First-principles data

- m-hafnium(IV) oxide, Co$_\text{i}$ defect, charge 0, spin 1/2, about C1 symmetry, nucleus: Hf with 7 O at 2.10 to 2.26 Å and 1 Co at 2.75 Å, 2.75 Å from the atom with the most spin: PBEsol on HSE06 geometries (remark: hardly checked against measurements for such a metal; the orbital term is left out, and may be large; the isotropic part lacks core polarization) isotropic hyperfine coupling constant of ¹⁷⁷Hf -2.75 MHz, ¹⁷⁷Hf dipolar HFC A$_{dip}$ (A∥ = A$_{iso}$ + 2A_dip) -1.33 MHz